Formula  Symmetry  Method  Result
Zn9Pt2Ca  #141  DFT-r2SCAN  real part of the relative permittivity at 633 nm -13; ε_2 at 633 nm 19
LaRh2Sn  R-3m  DFT-r2SCAN  bandgap calculated with spin–orbit coupling (SOC) 0.00 eV
ZnAgY  #12  DFT-r2SCAN  shortest Zn–Zn distance 2.52 angstrom; distance between the nearest silver and zinc atoms 2.63 angstrom; distance between the nearest yttrium and silver atoms 2.99 angstrom
Co2V2O11Se2  #11  r²SCAN+U  elastic constant C44 45.0 GPa; elastic constant C55 33.5 GPa; elastic constant C66 43.2 GPa; elastic constant C15 1.9 GPa; elastic constant C25 9.6 GPa; elastic constant C35 -3.0 GPa
FrLiSO4  Pnma  DFT-r2SCAN  Bader volume averaged over Fr sites 39.9 Å3; Bader volume averaged over Li sites 3.0 Å3; Bader volume averaged over S sites 3.4 Å3; Bader volume averaged over O sites 17.1 Å3
MnPbCl6  #15  r²SCAN+U+rVV10 shifted to the HSE06 gap  n at 589 nm along the indicatrix axis 14° from the crystallographic c axis 2.64; refractive index for 589 nm light polarised at an angle of 17° to the a-axis 2.79; refractive index n_b at 589 nm 3.08
Mg2Co3Cu  R-3m  DFT-r2SCAN  small-sphere absorption in water over the 400–700 nm range 20 μm²/μm³; small-sphere absorption in water over the 700–1350 nm range 4.8 μm²/μm³
KU(BO3)2  R-3  r²SCAN+U  in-plane electron effective mass m*_ab 1.2 m0; c-axis electron effective mass 6.1 m0
C13H8Cl2O  #15  r²SCAN+rVV10  Cl 3p PDOS per atom integrated over occupied states 5.1; occupied Cl 3p band center relative to the valence band maximum -2.82 eV
Gd2VO4(PO4)  I-4m2  r²SCAN shifted to the HSE06 gap  n_o(589 nm) 1.90; refractive index at 589 nm for light polarized along c 2.04
Mn2O4B  #14  r²SCAN+U shifted to the HSE06 gap  n (E ∥ a, λ = 589 nm) 1.98; refractive index n_b at 589 nm 2.14; RI (λ = 589 nm, ⊥ ab plane) 2.55
CdLi2SiS4  #82  DFT-r2SCAN  in-plane (ab) hole effective mass 2.3 m0; hole effective mass along [001] 1.6 m0